Computed values

Q: What does r2SCAN meta-GGA give for ScSbO₄ (Cmmm) (+1.6% axial strain in the [010] direction)?
A: The largest Sb–ligand distance in the first coordination shell is 2.033 Å and the strain averaged over the two transverse directions is -0.160 %.

Q: What does DFT (PBEsol) give for Ag2ZnSiS2Te2 (C2)?
A: The effective mass of electrons is 0.12 mₑ.